Computed values

With HSE06 hybrid DFT, we obtain for InGa<sub>6</sub>P<sub>7</sub> [I-4m2, no. 119] an E<sub>f</sub> of -0.47 eV per atom.
Calculations on Ga<sub>2</sub>AsBi [I-42d, no. 122] with DFT (PBEsol) yield an E<sub>f</sub> of -0.12 eV per atom.
Calculations on Co<sub>4</sub>PtCu [Pmm2, no. 25] with HSE06 hybrid DFT yield a theoretical band-gap energy of 0.00 eV.
With r2SCAN meta-GGA, we obtain for Mn<sub>6</sub>S<sub>4</sub>SeTe [Cm, no. 8] (lattice parameters set to Cd<sub>6</sub>S<sub>4</sub>SeTe values) a maximum local spin moment of 4.619 Bohr magnetons.